DFT results

According to DFT (r2SCAN), Ba2PtZrO6 [Fm-3m] (at 600 K) has a 50% thermal conductivity accumulation frequency of 74 cm⁻¹ and a 90% thermal conductivity accumulation frequency of 245 cm⁻¹.
According to r2SCAN+rVV10, C7H6N4S [P-1, No. 2] has a maximum phonon wavenumber of 3137 cm⁻¹, a ⟨ωph⟩ of 1037 cm⁻¹, a ΘD from the first moment of the phonon DOS of 1990 K, a widest phononic band gap of 751 cm⁻¹, a vibrational zero-point energy of 192.9 meV/atom and a cV(298 K) of 1.05 kJ/(kg K).
At the r2SCAN+rVV10 level, Ag3VTe4 [P-43m] (at 300 K) shows a median phonon MFP for thermal transport of 59 nm, a median group speed of heat-conducting phonon modes of 1.0 km/s and a median lifetime of heat-carrying phonons of 51 ps.
At the r2SCAN and r2SCAN+rVV10 level, SrCaMgBi2 [Cmc21, No. 36] (remark: signs depend on the cell's orientation) shows an ionic contribution to the Pockels coefficient r33 of 1.26 pm/V, an ionic contribution to the Pockels coefficient r23 of -0.83 pm/V, an ionic contribution to the Pockels coefficient r51 of 0.18 pm/V, an ionic contribution to the Pockels coefficient r42 of -0.05 pm/V and an ionic contribution to the Pockels coefficient r13 of -0.77 pm/V.
According to DFT (r2SCAN), ZnMn3Cr8S16 [R3m, No. 160] (T = 600 K) has a cubic-to-harmonic force ratio in percent at classical thermal displacements of 24, a percentage contribution of four-phonon processes to the scattering of heat-carrying phonons of 8 and a percentage contribution of tunneling to thermal conductivity of 6.
At the HSE06 + SOC level, BeAlB [F-43m] shows an intrinsic Seebeck coefficient at 300 K of 2 uV/K, an intrinsic Seebeck coefficient at 600 K of 8 uV/K and an intrinsic Seebeck coefficient at 900 K of 10 uV/K.
At the DFT (r2SCAN) level, Pb2OClF [Cmme, No. 67] (remark: without LO-TO splitting) shows a highest phonon wavenumber at q = 0 (without LO–TO splitting) of 453 cm⁻¹.
At the DFT (r2SCAN) level, ordered AlAs0.5P0.5 [P-4m2, No. 115] (T = 300 K) shows an a-axis κph within one 100 nm crystallite of 23 W m-1 K-1, a b-axis κph within one 100 nm crystallite of 23 W m-1 K-1 and an intragranular κ_lat along the c axis (grain size 100 nm) of 16 W m-1 K-1.
According to DFT (r2SCAN), Li3VO4 [Pnma] has a max. polar LO freq. of 954 cm⁻¹.
According to HSE06 + SOC, electrons in Ca4Te2SeS [P2/m] has a thermopower at 900 K for a doping level of 1e+18 cm⁻³ of -630 uV/K, a thermopower at 900 K for a doping level of 1e+19 cm⁻³ of -432 uV/K, a thermopower at 900 K for a doping level of 1e+20 cm⁻³ of -239 uV/K and a thermopower at 900 K for a doping level of 1e+21 cm⁻³ of -85 uV/K.
According to DFT (r2SCAN), Ba3WO6 [R-3, No. 148] (T = 600 K) has an a-axis κph within one 100 nm crystallite of 1.4 W m-1 K-1, a b-axis κph within one 100 nm crystallite of 1.4 W m-1 K-1 and an intragranular κ_lat along the c axis (grain size 100 nm) of 1.2 W m-1 K-1.
At the DFT (r2SCAN) level, Cr4GeSe8 [F-43m, No. 216] (T = 600 K) shows a cubic-to-harmonic force ratio in percent at classical thermal displacements of 25, a percentage contribution of four-phonon processes to the scattering of heat-carrying phonons of 7 and a percentage contribution of tunneling to thermal conductivity of 4.
At the r2SCAN+U level, Co3O3(PO4) [R3m] (remark: has imaginary modes; without LO-TO splitting) shows a highest phonon wavenumber at q = 0 (without LO–TO splitting) of 1100 cm⁻¹.
According to HSE06 + SOC, n-type conduction in MgP2 [Cmce, No. 64] has a thermopower at 600 K for a doping level of 1e+18 cm⁻³ of -397 uV/K, a thermopower at 600 K for a doping level of 1e+19 cm⁻³ of -214 uV/K and a thermopower at 600 K for a doping level of 1e+20 cm⁻³ of -112 uV/K.
At the DFT (r2SCAN) level, cubic BaF2 [Fm-3m] shows a cV(298 K) of 0.397 kJ/(kg K).
At the DFT (r2SCAN) level, ε-Tm2S3 shows an average phonon frequency of the Tm atoms of 105 cm⁻¹ and an average phonon frequency of the S atoms of 234 cm⁻¹.
At the hybrid DFT (HSE06) level, ErPdSb [F-43m, No. 216] shows an intrinsic carrier concentration at 300 K of 7.7e+15 cm^-3, an intrinsic carrier concentration at 600 K of 1.3e+18 cm^-3 and an intrinsic carrier concentration at 900 K of 8.7e+18 cm^-3.
According to r2SCAN + SOC, mobile holes (h⁺) in Cd3BeSe4 [P-43m, No. 215] has a highest power factor normalised by the relaxation time at 300 K of 14 ×10¹⁰ W/(m K² s), a highest power factor normalised by the relaxation time at 600 K of 45 ×10¹⁰ W/(m K² s) and a highest power factor normalised by the relaxation time at 900 K of 68 ×10¹⁰ W/(m K² s).
At the DFT (r2SCAN) level, pyrochlore Tb2Ti2O7 shows a ΔEf of -3.7 eV/atom.
According to DFT (r2SCAN), CaInGaF6 [P312] has a max. polar LO freq. of 513 cm⁻¹.
At the HSE06 + SOC level, n-type conduction in YBiMg2O6 [R3, No. 146] shows a thermopower at 600 K for a doping level of 1e+18 cm⁻³ of -510 uV/K, a thermopower at 600 K for a doping level of 1e+19 cm⁻³ of -315 uV/K, a thermopower at 600 K for a doping level of 1e+20 cm⁻³ of -139 uV/K and a thermopower at 600 K for a doping level of 1e+21 cm⁻³ of -35 uV/K.
According to r2SCAN + SOC, AgZn2GaTe4 [I-42m, No. 121] has an intrinsic Seebeck coefficient at 600 K of -556 uV/K and an intrinsic Seebeck coefficient at 900 K of -343 uV/K.
At the HSE06 + SOC level, α-GeSe [Pnma] shows an intrinsic Seebeck coefficient at 900 K of -418 uV/K.
According to DFT (r2SCAN), CaAlSiN3 [P21, No. 4] (T = 300 K) has a cubic-to-harmonic force ratio in percent at classical thermal displacements of 12, a percentage contribution of four-phonon processes to the scattering of heat-carrying phonons of 3 and a percentage contribution of tunneling to thermal conductivity of 1.
According to DFT (r2SCAN), FeAl3 [P42/mnm, No. 136] has a one-dimensional r.m.s. amplitude of vibration of iron atoms at 0 K of 0.036 angstrom and a one-dimensional r.m.s. amplitude of vibration of aluminum atoms at 0 K of 0.052 angstrom.
At the HSE06 + SOC level, n-type conduction in Cs2GeSe4 [C2/m, No. 12] shows a thermopower at 300 K for a doping level of 1e+18 cm⁻³ of -580 uV/K, a thermopower at 300 K for a doping level of 1e+19 cm⁻³ of -382 uV/K, a thermopower at 300 K for a doping level of 1e+20 cm⁻³ of -189 uV/K and a thermopower at 300 K for a doping level of 1e+21 cm⁻³ of -23 uV/K.
According to DFT (r2SCAN), MgMnN2 [R-3m, No. 166] has a calculated minimum vertical gap between the valence and conduction bands of 1.24 eV.
According to DFT (r2SCAN), Ti3GeN2 [P63/mmc, No. 194] has a calculated Eg of 0.0 eV.
According to DFT (r2SCAN), pyrite-type RuSe2 (T = 600 K) has a κph of 11 W m-1 K-1, an isotopically pure lattice thermal conductivity of 12 W m-1 K-1, a lattice thermal conductivity κL for 100 nm grains of 8.5 W m-1 K-1, a lattice contribution to the thermal diffusivity of 4.9 mm²/s, a heat capacity at constant volume (Cv) of 2.29 MJ/(m³ K) and an anharmonic phonon linewidth as a percentage of phonon frequency (weighted by heat capacity) of 0.44.
According to DFT (r2SCAN), LiBeN [P21/c, No. 14] has a low-frequency dielectric constant of 9.
According to r2SCAN + SOC, n-type conduction in skutterudite RhSb3 (remark: The undoped crystal's own electrons and holes change the coefficient by 10 μV/K or more up to 10¹⁹ per cm³ at 300 K, up to 10²⁰ at 600 K and up to 10²⁰ at 900 K, and the second set's often at heavier doping and lower temperature too. Those values, of which some even have their sign reversed, hang on the gap, and on giving electrons and holes the same relaxation time. HSE06 gives these bands a gap of 0.09 eV) has a thermopower at 300 K for a doping level of 1e+18 cm⁻³ of -48 uV/K, a thermopower at 300 K for a doping level of 1e+19 cm⁻³ of -237 uV/K, a thermopower at 300 K for a doping level of 1e+20 cm⁻³ of -174 uV/K and a thermopower at 300 K for a doping level of 1e+21 cm⁻³ of -57 uV/K.
According to DFT (r2SCAN), KLiBeF4 [P63] has a one-dimensional r.m.s. amplitude of vibration of potassium atoms at 0 K of 0.065 angstrom, a one-dimensional r.m.s. amplitude of vibration of lithium atoms at 0 K of 0.081 angstrom, a one-dimensional r.m.s. amplitude of vibration of beryllium atoms at 0 K of 0.064 angstrom and a one-dimensional r.m.s. amplitude of vibration of fluorine atoms at 0 K of 0.076 angstrom.